Simulation summary

Si0.5Ge0.5(100) whose mixed Si-Ge dimers bear OH on Si and H on Ge, on alternating sides of the row, full inhibitor layer of aniline (bound by aniline → C6H6N* + H*, opening a bond of the surface), grafting density 3.3 molecules/nm², 1.22 nm² simulation cell / r2SCAN+rVV10 (remark: this layer may not form) / ⟨d(N–Si)⟩ for bonds to the surface 1.76 Å / mean net Bader charge of the largest adsorbed fragment per molecule -0.79 e / Δμz of the cell relative to the uninhibited surface, with z along the outward normal and positive meaning positive end outward 0.16 e Å